PdY4TeSe2 (P2/m) by r2SCAN+rVV10 -> real permittivity ε′ at 633 nm 1.7, ε2 at 633 nm 7.0
FeIn2PuO8 (Cmmm) by r2SCAN+U -> formation energy -1.92 eV per atom
NaAlS2O8 (C2/m) by HSE06 -> theoretical E_gap 7.80 eV
NaTlMgI4 (P21/m) by r2SCAN+rVV10 -> EFG tensor eigenvalue Vzz for Na -0.44 ×10²¹ V/m², η of the EFG at Na 0.73, modulus of the sodium nuclear quadrupole coupling e²Qq/h 1.12 MHz, frequency of the uppermost Na NQR line 0.607 MHz, EFG tensor eigenvalue Vzz for Tl -6.49 ×10²¹ V/m², η of the EFG at Tl 0.37